Q: What does DFT (r2SCAN) give for ScIr₂Ga₂ in P4/mbm, No. 127?
A: The calculated band gap with spin-orbit coupling is 0.00 eV.